| crystal | symmetry | theory | theoretical VBM–CBM gap [eV] |
|---|---|---|---|
| monoclinic Ag1 H4 O4 Sb1 | P2/m | revPBE+D3(BJ) | 0.92 |